When a Ga vacancy with added 3 H near the interface of amorphous SiO₂ on amorphous InGaZnO₄ (d_int = 2.6 Å (in a-InGaZnO₄, from interface #1)) is calculated with DFT-HSE06 (remark: one site in one model; a metastable level; the glass itself may hold the carrier; the passivant doesn't stay bonded at the defect; includes a wider rearrangement of the stack; an unsure charge correction; this method missed its lab check), the ε(+4/+2) − E_VBM, a-InGaZnO₄ is 0.62 eV.
We ran DFT-r2SCAN on N on O's site with added F near the interface of amorphous Al2O3 on amorphous InGaZnO4 (0.2 Å into the amorphous InGaZnO4 from interface 1) (remark: one site in one model; the glass itself may hold the carrier; includes a wider rearrangement of the stack; its depth differs with its charge; the same calculation in HSE06 missed its lab check) and found that its ε(+4/-1) − E_VBM, a-InGaZnO₄ is 1.49 eV and its ε(+4/-2) − E_VBM, a-InGaZnO₄ is 1.50 eV.
We ran HISS on carbon substituting for oxygen together with added fluorine near the amorphous HfO₂/amorphous InGaZnO₄ interface (d_int = 0.9 Å (in a-InGaZnO₄, from interface #1)) (remark: one site in one model; one charge is only metastable; the glass itself may hold the carrier; includes a wider rearrangement of the stack; the same calculation in HSE06 missed its lab check) and found that its ε(0/-1) − E_VBM, a-InGaZnO₄ is 4.03 eV.